Simulation summary

According to HSE06, Cr on Zr's site in HfZrO4 in P21 (an ordered alloy) (remark: this charge state isn't settled) has a nearest-neighbor Cr-O distance (charge state +2) of 1.59 angstrom, a Cr off-site displacement, q = +2 of 0.24 angstrom, a nearest-neighbor Cr-O distance (charge state +1) of 1.60 angstrom, a Cr off-site displacement, q = +1 of 0.33 angstrom, a nearest-neighbor Cr-O distance (charge state 0) of 1.79 angstrom and a Cr off-site displacement, q = 0 of 0.26 angstrom.